With DFT-r2SCAN, we obtain for elemental ruthenium (Ru) (Fm3̄m) (in compression along [111], other stresses relaxed) a strain perpendicular to both the compression axis and [11̄0] at 0.8% axial shortening of 0.2 %, a strain perpendicular to both the compression axis and [11̄0] at 2% axial shortening of 0.4 % and a strain perpendicular to both the compression axis and [11̄0] at 4% axial shortening of 0.9 %.